Calculated properties

RbKS in Pnma, neutral S vacancy, S-rich; r²SCAN+rVV10; E_f 4.66 eV
Na2Ta4O11 in R-3c, F on O's site, site 36f at 0.03 0.28 0.53, in the growth that favours it most; r²SCAN with HSE06 band edges (remark: further charges may be stable); ΔEf(q = +1) with the Fermi energy at the VBM -3.80 eV; ΔEf(q = 0) with the Fermi energy at the VBM 0.82 eV
Mo1 O6 Ta2(110) surface in C2/m, no. 12, outermost layer O, subsurface O and Ta, from the bulk band edges; HSE06; VBM depth below vacuum 5.05 eV
divanadium pentoxide (V₂O₅) in Pnma, no. 62, vacancy on the O sublattice (v_O), Wyckoff site 4c, atomic coordinates 0.29, 0.25, 0.88; r²SCAN+rVV10 with HSE06 band edges (remark: further charges may be stable); E_ZPL (hole capture, initial charge +1) 2.68 eV; reorganisation energy λ for hole capture by a centre of charge +1 0.49 eV; avg. phonon energy (h⁺ capture at q = +1) 91 meV; lower limit of the Huang-Rhys parameter for hole capture at q = +1 5.3; classical activation barrier to radiationless hole capture at a centre of charge +1 2.48 eV; emission peak energy for radiative hole capture in charge state +1 2.19 eV
Cr2 Cu5 O10 in P1̄, no. 2; r2SCAN; saturation magnetisation μ_0M_s 0.17 T; degree of spin polarisation at the Fermi energy -100 %
Cu2 Hg1 O4 in I4₁/a, no. 88, Cr incorporated on the Cu sublattice (Cr_Cu); r²SCAN with HSE06 band edges (remark: further charges may be stable); unpaired electron count at charge +3 0.00; unpaired electron count at charge +2 1; unpaired electron count at charge +1 2
K2CdO2 in Pbcn, K vacancy; r²SCAN with HSE06 band edges (remark: further charges may be stable); unpaired electron count at charge 0 1; unpaired electron count at charge -1 0.00
Ba4CaCu2O6(CO3) in Amm2, neutral O vacancy, site 2a at 0 0 0.53, O-rich; r2SCAN (remark: Its Cu is formally divalent, but has no moment here. Opposed spins weren't tried, and may lie lower and have a far wider gap, so this state and its values may be false); E_f 3.00 eV
C₁₂H₈Ca₂O₆(011) surface in P2₁/c, no. 14, outermost layer HO (out of CHO), subsurface H (out of CH), Ca, O, HO, H and O, from the bulk band edges; HSE06; VBM depth below vacuum 6.18 eV
alpha-quartz silicon(IV) oxide in P3₂21, no. 154, Zr–H complex (Zr_Si–Hᵢ); PBE0; transition level ε(+/-) measured from the VBM 5.31 eV
Bi1 Mg2 Sn1 in Cmcm, no. 63; r²SCAN+rVV10; exfoliation energy 44.1 meV/Å^2; layer exfoliation energy (ΔE_exf) 81 meV/atom; monolayer density of states at the Fermi level 0.35 per eV per atom; monolayer work function 4.58 eV; layer thickness between outermost atomic planes 11.97 Å
Ba2LaNb0.5Bi0.5O6 in C2/m, random alloy; HSE06; theoretical VBM–CBM gap 3.88 eV